Computed values

crystal	system	functional	remark	result
low-density a-InGaZnO₄ (ρ = 4.75 g/cm³)	O atom (of a hydroxyl; neighbours Ga at 1.97 Å (which has 4 O), In at 2.14 Å (5 O), Zn at 2.47 Å (4 O); H at 0.981 Å; 0.98 Å from the defect) at interstitial H (charge +1; as a hydroxyl; nearest metals Ga at 2.4 Å, In at 2.7 Å, Zn at 2.9 Å, In at 2.9 Å and Zn at 3.2 Å)	r2SCAN ΔSCF	a learned potential made the glass; without the cell's charged background, about 0.2 eV higher per unit of positive charge	core-level O 1s binding-energy shift (relative to its element's mean in the defect-free film) 2.05 eV
dehydrated a-SiO₂ (strained, exposed Si sites, 1.4 free OH nm⁻²)	O atom (bonded to H and S; donating an H bond to O) of intact adsorbed MeSO3H, adsorbed at an areal density of 0.69/nm²	HSE06 ΔSCF on r2SCAN+rVV10 geometries	not checked against measurements; one small patch, and a learned potential made the glass; the surface is metastable, as it has a lower form; at best metastable, as a reacted form is lower	core-level O 1s binding-energy shift (relative to O bonded to H and S in gaseous MeSO3H) 0.11 eV